## 4H-silicon carbide (P6_3mc, hexagonal), pair made of a substitutional Mg impurity at the Si site and a substitutional vanadium impurity at the Si site, 4H polytype, charge +1, spin 1, on the hexagonal site of Si and the quasi-cubic site of Si, about Cs symmetry, nucleus: Si with 4 C at 1.85 to 1.88 Å, 1.85 Å from the atom with the most spin, mean of 2 alike
r2SCAN on HSE06 geometries results
remark: the isotropic part lacks core polarization
Fermi-contact hyperfine coupling a for silicon-29: 11.7 MHz
anisotropic ²⁹Si hyperfine constant b (A∥ = a + 2b): -0.44 MHz

## gas-phase reaction Hf(N(CH3)2)3Cp + cyclo[OSiH2OSiH2] → Hf(OSiH2OSiH2(cyclo[CHCHCHCHCH]))(N(CH3)2)3, second reactant: a molecular model of a siloxane ring of two Si; surface modeled: silica
r2SCAN-D4//ωB97X-D3(BJ) results
remark: not checked against measurements
H(products) − H(reactants) at 298 K: -80.6 kJ/mol

## Al on Zr's site near the interface of amorphous ZrO2 on amorphous Al2O3, 2.7 Å into the amorphous ZrO2 from interface 1, at a site bonded to 8 O
r2SCAN meta-GGA results
remark: one site in one model; a metastable level in HSE06; not converged with the cell's size; the same calculation in HSE06 missed its lab check
0/-1 trap level above the valence band edge of amorphous ZrO2: 0.52 eV

## Ca at the bcc Mo Σ3(110) twist grain boundary, substitutional at the most compressed Mo site, one solute per 0.84 nm²
r2SCAN meta-GGA results
remark: this method missed its lab check
E_seg vs. substitutional solute in bulk Mo (E_seg < 0: segregation favored): 0.23 eV

## gaseous PhCF3, name: trifluoromethylbenzene
G0W0@ωB97X-D3(BJ)//ωB97X-D3(BJ) results
ionisation energy of occupied level 1, counted from the highest, degenerate levels grouped: 9.9 eV
ionisation energy of occupied level 2, counted from the highest, degenerate levels grouped: 12.8 eV
ionisation energy of occupied level 3, counted from the highest, degenerate levels grouped: 12.9 eV
ionisation energy of occupied level 4, counted from the highest, degenerate levels grouped: 13.2 eV
ionisation energy of occupied level 5, counted from the highest, degenerate levels grouped: 14.4 eV
ionisation energy of occupied level 6, counted from the highest, degenerate levels grouped: 15.0 eV

## bare amorphous Al2O3, surface O atom (bonded to H and 2 Al; donating an H bond to O; 1.3 Å below the adsorbate-free surface's top heavy atom) beside reacted acetylacetone (enol) (split into C5H7O2 (on Al) and H (on O)), coverage 0.90 per nm²
r2SCAN ΔSCF on r2SCAN+rVV10 geometries results
remark: one small patch, and a learned potential made the glass; other products may be lower
O 1s core-level binding energy (CLBE, from the surface's pre-adsorption vacuum level, aligned to one measured peak): 538.68 eV
binding energy offset of the oxygen 1s photoemission peak from the substrate's own peak: 1.81 eV
initial-state contribution to the O 1s core-level shift relative to the substrate peak: 1.35 eV
final-state (screening) contribution to the O 1s binding energy shift from the substrate line: 0.46 eV

## amorphous In-Ga-Zn oxide (In:Ga:Zn = 4:2:3), O atom (neighbours In at 2.05 Å (which has 5 O), In at 2.06 Å (5 O), In at 2.14 Å (5 O); 2.54 Å from the defect) at an O vacancy with one H 3.5 Å away (charge -1; as H on metal; the missing O was bonded to 3 In and 1 Zn; the metals nearest to the vacant site are In at 1.9 Å, In at 2.2 Å, In at 2.2 Å, In at 2.4 Å and Zn at 2.9 Å)
r2SCAN meta-GGA results
remark: such values missed their lab check; a learned potential made the glass; it may ionize in a larger cell; metals trap two of the electrons, and in HSE06 such forms are almost never as stable as charge +1
oxygen-17 quadrupolar coupling C_Q: 3.07 MHz
quadrupolar asymmetry parameter η_Q: 0.27

## Ge(111), with one H on each top Ge atom, etch step (*Ge)SiH(OH)2 + HCl(g) → *GeH + SiHCl(OH)2(g) (HCl breaking the last Si-Ge back bond), 1.25 nm² cell
transition-state theory on HSE06-D3(BJ)//r2SCAN+rVV10 results
remark: r2SCAN+rVV10 missed its lab check on barriers
common logarithm of the rate in s⁻¹ per empty site for crossing the barrier from the gas at 1 Torr and 25 °C: -13.4
common logarithm of the rate in s⁻¹ per empty site for crossing the barrier from the gas at 1 Torr and 250 °C: -6.8
common logarithm of the rate in s⁻¹ per empty site for crossing the barrier from the gas at 1 Torr and 600 °C: -3.2
log₁₀[k(25 °C)/s⁻¹] for reaction from the adsorbed complex: -8.6
log₁₀[k(250 °C)/s⁻¹] for reaction from the adsorbed complex: 0.2
log₁₀[k(600 °C)/s⁻¹] for reaction from the adsorbed complex: 4.8

## adsorbate-free W (110) facet, Sn atom (bonded to 4 N, and to 3 W of the surface) of intact adsorbed Sn(NMe2)4, adsorption density 0.88 nm⁻²
r2SCAN ΔSCF on r2SCAN+rVV10 geometries results
remark: its lab check passed, but had no case like this; its calibration, in a metal, may not carry over; at best metastable, as a reacted form is lower
Sn 3d5/2 BE (vs. E_F, one-point calibration to experiment): 485.49 eV

## aluminum nitride (11-22) surface (P6_3mc, hexagonal), wurtzite structure, 18.4 Å slab, relaxed in the 1×1 cell, a corrugated cut whose sides interlock by 0.31 Å, with Al outermost on one side and N on the other, on the side cut with N outermost, for the Al atom 0.19 Å below the outermost atom
r2SCAN meta-GGA results
remark: may depend on the slab's thickness
out-of-plane displacement Δz from the bulk site (positive outward): -0.21 Å
lateral atomic relaxation from the bulk-truncated position: 0.21 Å
Bader effective charge Q: 2.31 e
shortest aluminum-nitrogen distance: 1.784 Å
atomic magnetic moment: 0.01 μB

## ZrSSe on SnS2 with the Se plane at the interface (Se-Zr-S upward), sliding from AbC AbC to AbC BcA stacking, anion positions in capital letters, lowest plane first, strained to remove the lattice mismatch
optB86b-vdW results
remark: not checked against measurements
lattice constant a: 3.688 Å
change in the electrostatic potential jump, upper minus lower vacuum: 43.1 mV
switchable vertical polarization in 2D (half the absolute difference in areal dipole density between the two states): 0.191 pC/m

## Br-terminated Si(100)-(2×1) (one Br per dimer atom), one impact of a neutral 25 eV Cl atom, normal incidence aimed 0.93 Å from Br and 0.70 Å from Si, the first 2.1 Å above the top and the second at the top, slab at 0 K, at F_max on the projectile
r2SCAN+rVV10 on r2SCAN geometries results
remark: not checked against measurements; one trajectory, not a mean
potential energy referenced to the undisturbed surface and a distant projectile: 10.76 eV

## gaseous Sc(MeCp), name: (methylcyclopentadienyl)scandium
G0W0@ωB97X-D3(BJ)//ωB97X-D3(BJ) results
remark: not checked against measurements
ionisation energy of occupied level 1, counted from the highest, degenerate levels grouped: 5.7 eV
ionisation energy of occupied level 2, counted from the highest, degenerate levels grouped: 5.8 eV
ionisation energy of occupied level 3, counted from the highest, degenerate levels grouped: 8.6 eV
ionisation energy of occupied level 4, counted from the highest, degenerate levels grouped: 8.8 eV
ionisation energy of occupied level 5, counted from the highest, degenerate levels grouped: 12.5 eV
ionisation energy of occupied level 6, counted from the highest, degenerate levels grouped: 12.8 eV

## the reaction HCHO* → HCO* + H* on Ru(0001) precovered with 2.9 CH2CHCH2 per nm², 1.02 nm² cell
optB88-vdW//rev-vdW-DF2 results
remark: the same calculation in rev-vdW-DF2 missed its lab check on clean surfaces' barriers; any barrier to entering the layer is left out
E_TS relative to the gas-phase reactant: -1.21 eV

## adsorbate-free Co (0001) facet, surface Co atom (bonded to 9 Co, and to N of the adsorbate; 0.2 Å above the adsorbate-free surface's top heavy atom) beside intact adsorbed N2, adsorption density 1.19 nm⁻²
PBEsol ΔSCF on r2SCAN+rVV10 geometries results
remark: about the mean of a spin-split line
binding energy offset of the cobalt 2p3/2 photoemission peak from the substrate's own peak: 0.02 eV

## vapor-phase conversion of GaH2F and SiH4 into GaH3 and SiH3F by exchange of ligands
transition-state theory with Eckart tunneling on ωB97M-V//ωB97X-D3(BJ) results
remark: not checked against measurements
log10 k_HPL at 100 °C (k in cm³/molecule/s): -16.4
log10 k_HPL at 200 °C (k in cm³/molecule/s): -15.6
log10 k_HPL at 300 °C (k in cm³/molecule/s): -15.0
log10 k_HPL at 400 °C (k in cm³/molecule/s): -14.6